Computed values

At the a mean-field microkinetic model on r2SCAN+rVV10//rev-vdW-DF2 (worse than guessing on published processes) level, three-step thermal Rh ALD on Rh(111) (Rh(Me-amd)(CO)$_{2}$ → HI → H$_{2}$) (doses: 10 Pa for 2 s then 100 Pa for 10 s then 100 Pa for 10 s, with 5 s purges, Me-amd: N,N'-dimethylacetamidinate) (remark: this model missed its lab check; the model has no sink for the precursor's carbon, so any that stays limits growth; the slab's lower magnetic state isn't used; no growth of Rh; that may be false, as this functional puts deposition too far uphill) shows a net number of Rh atoms deposited per unit area per cycle at 200 °C of 0.00 atoms/nm².

At the a mean-field microkinetic model on rev-vdW-DF2 (worse than guessing on published processes) level, the [RhCl(PF3)2]2/SiH3CH3 thermal ALD process for RhSi on Si-terminated RhSi(011) (MnP type, b < a < c setting) (doses: 10 Pa for 2 s then 100 Pa for 10 s, with 5 s purges) (remark: this model missed its lab check; growth from the precursor alone may be false; some by-products' volatility is assumed; saturation is unsure, as dense layers rebuild the surface; self-limited growth, with solid C favoured; the amount may depend on the film's assumed reach) shows a net number of Rh atoms deposited per unit area per cycle at 300 °C of 4.9 atoms/nm², a net number of Si atoms deposited per unit area per cycle at 300 °C of 6.5 atoms/nm², a net number of Rh atoms deposited per unit area per cycle at 400 °C of 29 atoms/nm² and a net number of Si atoms deposited per unit area per cycle at 400 °C of 39 atoms/nm².